First-principles data

crystal & symmetry & functional & remark & result \\
\hline
inverse trirutile Cr$_2$WO$_6$(110) surface & - & r2SCAN+U & with the H2O split & adsorption energy of H$_2$O at a cation site -2.50 eV; cation-site adsorption energy of CO relative to that of H$_2$O 1.62 eV \\
Y$_3$SbO$_7$ & Cmcm, orthorhombic & DFT-HSE06 & - & calculated band-gap energy 4.9 eV \\
Pd5Cu2Au5 & C2/m & DFT-r2SCAN & - & formation energy from the elements -0.1 eV atom⁻¹ \\
Ca2BeN2 & C2/m & the study of doping limits (r2SCAN, against HSE06's band edges) & - & E$_F$ − E$_V$ at the p-type doping limit 0.65 eV; n-type doping limit (E$_{CBM}$ − E$_F$) -0.76 eV \\